Simulation summary

| Compound | Symmetry | Theory | Mean distance from Ag to its 14 nearest neighbours [Å] | Mean distance from Cu to its 14 nearest neighbours [Å] |
|---|---|---|---|---|
| V$_{10}$CuAg | #12 | r2SCAN | 2.802 | 2.787 |